DFT results

1. Sr-doped Ga$_{22}$In$_{14}$N$_{36}$ layer with a thickness of 4 nm: HSE06 configuration-coordinate curves, with band edges from PBE+U shifted to HSE06 e⁻ capture barrier 0.213 eV
2. CaCl$_6$Mg$_2$ in R$\bar{3}$: r2SCAN+rVV10 net spin moment 0.0 μB/atom